We ran DFT (r2SCAN) on RbV2SbO8 [C2/m] and found that its nearest neighbours (V–O) is 1.61 Å, its nearest neighbours (Sb–O) is 1.97 Å and its nearest neighbours (Rb–O) is 2.98 Å.